Simulation summary

gaseous LaMe2(OH), name: hydroxodimethyllanthanum by ωB97M-V//ωB97X-D3(BJ) => La 6s character of the added electron's orbital in the geometry-optimised anion 43 %, La 5d character of the added electron's orbital in the geometry-optimised anion 19 %, added-electron orbital character not attributable to occupied free-atom shells (geometry-optimized anion) 34 %, √⟨r²⟩ of the excess-electron orbital at the anion's equilibrium structure 3.3 Å
gaseous LaMe2, name: dimethyllanthanum by ωB97M-V//ωB97X-D3(BJ) => La 6s character of the added electron's orbital in the geometry-optimised anion 67 %, La 5d character of the added electron's orbital in the geometry-optimised anion 19 %, added-electron orbital character not attributable to occupied free-atom shells (geometry-optimized anion) 13 %, √⟨r²⟩ of the excess-electron orbital at the anion's equilibrium structure 3.0 Å
gaseous LaF3, name: lanthanum trifluoride by ωB97M-V//ωB97X-D3(BJ) => La 6s character of the added electron's orbital in the geometry-optimised anion 50 %, La 5d character of the added electron's orbital in the geometry-optimised anion 19 %, added-electron orbital character not attributable to occupied free-atom shells (geometry-optimized anion) 30 %, √⟨r²⟩ of the excess-electron orbital at the anion's equilibrium structure 2.9 Å
gaseous LaCl2(NEtMe), name: dichloro(ethylmethylamido)lanthanum by ωB97M-V//ωB97X-D3(BJ) => La 6s character of the added electron's orbital in the geometry-optimised anion 43 %, La 5d character of the added electron's orbital in the geometry-optimised anion 38 %, added-electron orbital character not attributable to occupied free-atom shells (geometry-optimized anion) 18 %, √⟨r²⟩ of the excess-electron orbital at the anion's equilibrium structure 2.6 Å